With r2SCAN+rVV10 on rescaled r2SCAN geometries, we obtain for a neutral Si-site vacancy in titanium silicocarbide (P63/mmc, no. 194) (with pure silicon as the reservoir for the removed atom) (remark: not checked against measurements) a formation energy of 2.18 eV.